fluorinated In2O3(111) (bixbyite), 3.4 bridging F per nm², after replacing each of 0.6 O per nm² with 2 F, reaction O(surface) + F2(g) → 2 F(surface) + 1/2 O2(g), 1.78 nm^2 surface supercell; HSE06//r²SCAN+rVV10 (remark: not checked against measurements); average ΔE of reaction over the coverage range from zero to the present coverage -4.50 eV
Ir(111), with a quarter layer of O in fcc hollows (2×2), after adsorbing 3.9 Cl per nm², reaction Cl(g) → Cl(surface), 1.02 nm² cell; RPBE//r²SCAN+rVV10 (remark: r2SCAN+rVV10 missed its lab check); average ΔE of reaction over the coverage range from zero to the present coverage -2.33 eV
TiN(100) + 16.8 Br/nm² (adsorbed on the bare surface), reaction Br(g) → Br(surface), 0.71 nm^2 surface supercell; RPBE//r²SCAN+rVV10 (remark: not checked against measurements; a rebuilt layer, which a real surface needn't reach; the slab may be too thin); average ΔE of reaction over the coverage range from zero to the present coverage -1.75 eV
initially bare wurtzite ZnO(10-10), after adsorbing 6.0 HCl per nm², reaction HCl(g) → HCl(surface, split or whole), 1.34 nm² cell; RPBE//r²SCAN+rVV10 (remark: not checked against measurements); average ΔE of reaction over the coverage range from zero to the present coverage -1.37 eV; mean differential reaction energy over the coverage step from 4.5 per nm² to this coverage -0.52 eV
initially clean Al(111) after adsorption of 3.6 Br atoms per nm², reaction HBr(g) → Br(surface) + 1/2 H2(g), 0.83 nm^2 surface supercell; r²SCAN+rVV10 (remark: this method missed its lab check); average ΔE of reaction over the coverage range from zero to the present coverage -1.33 eV
clean p(2×2)-reconstructed Si(100) surface with asymmetric (buckled) dimers after uptake of 3.4 H atoms/nm², reaction 1/2 H2(g) → H(surface), 1.18 nm^2 surface supercell; HSE06//r²SCAN+rVV10 (remark: r2SCAN+rVV10 missed its lab check on metals); average ΔE of reaction over the coverage range from zero to the present coverage -1.07 eV; mean differential reaction energy over the coverage step from 1.7 per nm² to this coverage -1.09 eV
hydroxyl-covered β-Ga2O3(010) (5.8 bridging and 5.8 terminal OH/nm²) after OH-to-Br ligand exchange at 11.6 sites/nm², reaction OH(surface) + HBr(g) → Br(surface) + H2O(g), 1.37 nm^2 surface supercell; rev-vdW-DF2//r²SCAN+rVV10 (remark: not checked against measurements; a rebuilt layer, which a real surface needn't reach); average ΔE of reaction over the coverage range from zero to the present coverage -0.10 eV; mean differential reaction energy over the coverage step from 8.7 per nm² to this coverage 0.30 eV
AlN(10-10), with one OH on each top Al and one H on each top N, after replacing 2.2 OH per nm² by Cl, reaction OH(surface) + 1/2 Cl2(g) → Cl(surface) + 1/2 O2(g) + 1/2 H2(g), 0.93 nm^2 surface supercell; RPBE//r²SCAN+rVV10 (remark: not checked against measurements; the starting surface has a lower form); average ΔE of reaction over the coverage range from zero to the present coverage 1.36 eV
OH-terminated 4H-SiC(0001) (one OH per surface Si) with 1.0 OH/nm² replaced by F, reaction OH(surface) + 1/2 F2(g) → F(surface) + 1/2 O2(g) + 1/2 H2(g), 0.98 nm^2 surface supercell; rev-vdW-DF2//r²SCAN+rVV10 (remark: r2SCAN+rVV10 missed its lab check on metals; on the hexagonally stacked one of this polytype's two terraces; the starting surface has a lower form); average ΔE of reaction over the coverage range from zero to the present coverage -0.43 eV
initially clean Pt(111) after adsorption of 15.0 Cl atoms per nm², reaction Cl(g) → Cl(surface), 0.80 nm^2 surface supercell; r²SCAN+rVV10 (remark: this method missed its lab check; a rebuilt layer, which a real surface needn't reach; r2SCAN+rVV10's magnetism here may be an artefact); average ΔE of reaction over the coverage range from zero to the present coverage -2.48 eV
initially clean Ni(111) after adsorption of 14.4 S atoms per nm², reaction H2S(g) → S(surface) + H2(g), 0.62 nm^2 surface supercell; RPBE//r²SCAN+rVV10 (remark: r2SCAN+rVV10 missed its lab check; a rebuilt layer, which a real surface needn't reach; its electronic state is in doubt); average ΔE of reaction over the coverage range from zero to the present coverage -0.64 eV
rearranged form of bare C54-TiSi2(001), after adsorbing 0.6 H per nm², reaction 1/2 H2(g) → H(surface), 1.57 nm^2 surface supercell; r²SCAN+rVV10 (remark: not checked against measurements); average ΔE of reaction over the coverage range from zero to the present coverage -0.37 eV
hydroxylated m-HfO2(-111) with singly coordinated and bridging OH at 2.3 and 2.3 per nm² respectively, after HF adsorption of 3.1 per nm², reaction HF(g) → HF(surface, split or whole), 1.31 nm^2 surface supercell; RPA@PBEsol//r²SCAN+rVV10 (remark: not checked against measurements); average ΔE of reaction over the coverage range from zero to the present coverage -1.65 eV
MgO(111) (hydroxylated, initial bridging OH: 13.1 nm⁻², OH replaced by Cl: 13.1 nm⁻²), reaction OH(surface) + HCl(g) → Cl(surface) + H2O(g), 0.92 nm^2 surface supercell; RPBE//r²SCAN+rVV10 (remark: not checked against measurements; a rebuilt layer, which a real surface needn't reach); average ΔE of reaction over the coverage range from zero to the present coverage 0.14 eV; mean differential reaction energy over the coverage step from 9.8 per nm² to this coverage -0.07 eV
initially clean Cu(110) after adsorption of 1.4 O atoms per nm², reaction O(g) → O(surface), 0.72 nm^2 surface supercell; RPBE//r²SCAN+rVV10 (remark: r2SCAN+rVV10 missed its lab check); average ΔE of reaction over the coverage range from zero to the present coverage -4.05 eV
initially bare monoclinic ZrO2(-111), after replacing 5.3 O per nm² by 2 Br each, reaction O(surface) + 2 HBr(g) → 2 Br(surface) + H2O(g), 1.33 nm² cell; r²SCAN+rVV10 (remark: not checked against measurements; a rebuilt layer, which a real surface needn't reach); average ΔE of reaction over the coverage range from zero to the present coverage -1.04 eV; mean differential reaction energy over the coverage step from 3.0 per nm² to this coverage 0.13 eV
InP(110) + 1.4 F/nm² (adsorbed on the bare surface), reaction HF(g) → F(surface) + 1/2 H2(g), 1.47 nm^2 surface supercell; RPBE//r²SCAN+rVV10 (remark: r2SCAN+rVV10 missed its lab check on metals); average ΔE of reaction over the coverage range from zero to the present coverage -0.10 eV
rearranged OH-terminated amorphous Al2O3 with 5.4 OH/nm² replaced by Cl, reaction OH(surface) + HCl(g) → Cl(surface) + H2O(g), 1.11 nm^2 surface supercell; HSE06//r²SCAN+rVV10 (remark: not checked against measurements; a rebuilt layer, which a real surface needn't reach; one patch of a glass that a learned potential made); average ΔE of reaction over the coverage range from zero to the present coverage -0.03 eV; mean differential reaction energy over the coverage step from 3.6 per nm² to this coverage 0.29 eV
monolayer MoS2 with 8.6 S per nm² replaced by O, reaction S(surface) + H2O(g) → O(surface) + H2S(g), 1.40 nm^2 surface supercell; RPBE//r²SCAN+rVV10 (remark: not checked against measurements); average ΔE of reaction over the coverage range from zero to the present coverage 1.10 eV; mean differential reaction energy over the coverage step from 5.7 per nm² to this coverage 1.26 eV
rearranged form of bare β-Si3N4(0001), after replacing 2 N by 3 O at 2.0 places per nm², reaction 2 N(surface) + 3 H2O(g) → 3 O(surface) + 2 NH3(g), 1.50 nm^2 surface supercell; rev-vdW-DF2//r²SCAN+rVV10 (remark: not checked against measurements; a rebuilt layer, which a real surface needn't reach; its edge-sharing tetrahedra may be unusually reactive); average ΔE of reaction over the coverage range from zero to the present coverage -5.24 eV; mean differential reaction energy over the coverage step from 1.3 per nm² to this coverage -6.29 eV
initially adsorbate-free anatase TiO2(101) with 1.7 × 10¹⁴ O atoms/cm² replaced, 2 F for each O, reaction O(surface) + 2 HF(g) → 2 F(surface) + H2O(g), 1.16 nm^2 surface supercell; RPBE//r²SCAN+rVV10 (remark: not checked against measurements); average ΔE of reaction over the coverage range from zero to the present coverage -1.06 eV; mean differential reaction energy over the coverage step from 0.9 per nm² to this coverage -1.09 eV
rearranged form of hydroxylated hexagonal La2O3(0001), with OH, after replacing 0.8 OH per nm² by Cl, reaction OH(surface) + HCl(g) → Cl(surface) + H2O(g), 1.20 nm² cell; rev-vdW-DF2//r²SCAN+rVV10 (remark: not checked against measurements); average ΔE of reaction over the coverage range from zero to the present coverage -1.31 eV
α-cristobalite SiO2(101) with 4.9 single silanols per nm², in which 2.5 OH per nm² have been replaced by Cl, reaction OH(surface) + 1/2 Cl2(g) → Cl(surface) + 1/2 O2(g) + 1/2 H2(g), 1.63 nm^2 surface supercell; rev-vdW-DF2//r²SCAN+rVV10 (remark: not checked against measurements); average ΔE of reaction over the coverage range from zero to the present coverage 1.73 eV
H adsorbed on clean diamond C(100)-2×1 with unbuckled dimers, 7.9 atoms/nm², reaction 1/2 H2(g) → H(surface), 1.01 nm^2 surface supercell; rev-vdW-DF2//r²SCAN+rVV10 (remark: r2SCAN+rVV10 missed its lab check on metals; r2SCAN+rVV10's magnetism here may be an artefact); average ΔE of reaction over the coverage range from zero to the present coverage -1.94 eV; mean differential reaction energy over the coverage step from 4.0 per nm² to this coverage -1.93 eV